DFT results

Within DD-r2SCAN, interstitial Cu in monoclinic HfO2 [P21/c] (net spin 0 μB at charge +3 and 1 μB at charge +2) (remark: such values missed their lab check) is found to have an emission width at 0 K (electron capture at charge +3) of 0.60 eV.
Within r²SCAN, the Sb_N defect in beta-Si3N4 (nitrogen site having 3 silicon neighbours, mean distance 1.74 Å, excess of spin-up over spin-down worth 1 μB at charge +1 and 0 μB at charge 0) (remark: it has rearranged away from the named sites; one charge is never the lowest (negative U); such values missed their lab check) is found to have an emission width at 0 K (electron capture at charge +1) of 0.56 eV.
Within HISS, Mn on Ga's site in β-Ga2O3 [C2/m] (on the Ga site with 6 O neighbours at a mean 2.00 Å, net spin 3 μB at charge +1 and 4 μB at charge 0) (remark: the host also self-traps holes; such values missed their lab check) is found to have an emission width at 0 K (hole capture at charge 0) of 0.58 eV.
Within HISS, the Cu_Ga defect in wurtzite GaN [P63mc] (μ_tot(q = 0) = 2 μB, μ_tot(q = -1) = 1 μB) (remark: such values missed their lab check) is found to have an emission width at 0 K (electron capture at charge 0) of 0.42 eV.
C_Si-V_Si in zinc-blende SiGe [F-43m] (ordered-alloy cell, N↑ − N↓ equivalent to 1 μB with defect charge -1 and 0 μB with defect charge -2) was studied in r²SCAN (remark: the spin is unsure; the same atoms are lower as another defect; such values missed their lab check), where its emission width at 0 K (electron capture at charge -1) equals 0.09 eV and its emission width at 0 K (hole capture at charge -2) equals 0.08 eV.
Within HSE, the Ta_Si defect in 4H-SiC [P63mc] (quasi-cubic Si site, spin moment 0 μB in charge state +1 and 1 μB in charge state 0) (remark: such values missed their lab check) is found to have an emission width at 0 K (hole capture at charge 0) of 0.33 eV.
Within r²SCAN, Hg on Zr's site in monoclinic ZrO2 [P21/c] (net spin 0 μB at charge +2 and 1 μB at charge +1) (remark: such values missed their lab check) is found to have an emission width at 0 K (electron capture at charge +2) of 0.51 eV.
The Te_O defect in alpha-quartz SiO2 (μ_tot(q = +1) = 1 μB, μ_tot(q = 0) = 0 μB) was studied in HSE (remark: such values missed their lab check), where its emission width at 0 K (electron capture at charge +1) equals 0.59 eV and its emission width at 0 K (hole capture at charge 0) equals 0.58 eV.